## FeCoPdCu (Pmmm)
SevenNet-l3i5 (machine-learned potential) results
remark: doubtful: it relaxed to a cell whose proportions differ from the given one's by over 8%
bulk modulus: 167 GPa

## La2Ni5Cu5 (Amm2), -3% biaxial strain in the (001) plane
optB88-vdW results
density of states within about 0.4 eV of the Fermi level: 0.524 states/eV per atom

## ZnBi2SnO6 (R3)
r2SCAN results
hole mass (harmonic mean over directions): 2.112 m_e

## Fe5NiO8 (R-3m)
PBE results
remark: not the ground state
volume: 11 Å³/atom

## TiO2 (P3121), on the lattice of SnO2
PBEsol results
mean distance to the nearest neighbour: 1.803 Å
mean distance from the Ti site to its 4 nearest neighbours: 1.810 Å

## PdNi3 (P4/mmm), uniaxial strain ε = -3.6% along [110]
CHGNet 0.3.0 (machine-learned potential) results
energy relative to the unstrained cell: 5.005 meV/atom
uniaxial stress, positive in tension: -3.338 GPa

## Co7NiSi8 (R3)
PBEsol results
lattice constant a: 6.208 Å
lattice constant c: 15.25 Å
density: 6.811 g/cm³
mean distance to the nearest neighbour: 2.303 Å
shortest distance from Co to its first shell of neighbours: 2.293 Å
longest distance from Co to its first shell of neighbours: 2.720 Å

## HfTe2I2, 2D sheet
PBEsol results
remark: without LO-TO splitting
highest zone-center phonon: 220 cm-1